DFT results

crystal	case	theory	remark	net growth per cycle (GPC) of Ni at 100 °C [atoms/nm²]	net growth per cycle (GPC) of Si at 100 °C [atoms/nm²]	net growth per cycle (GPC) of Ni at 200 °C [atoms/nm²]	net growth per cycle (GPC) of Si at 200 °C [atoms/nm²]	net growth per cycle (GPC) of Ni at 300 °C [atoms/nm²]	net growth per cycle (GPC) of Si at 300 °C [atoms/nm²]
thermal ALD of Ni2Si on Ni-terminated δ-Ni2Si(100) (axes b < a < c) from Ni(iPr-amd)2, then SiH2Cl2	doses: 10 Pa for 2 s then 100 Pa for 10 s, with 5 s purges, iPr-amd: N,N'-diisopropylacetamidinate	a mean-field microkinetic model on RPBE//rev-vdW-DF2 (worse than guessing on published processes)	this model missed its lab check; growth from the precursor alone may be false; the model has no sink for the precursor's carbon, so any that stays limits growth; some by-products' volatility is assumed; no growth of Ni2Si; that may be false, as this functional puts deposition too far uphill	0.00	0.00	0.00	0.00	0.00	0.00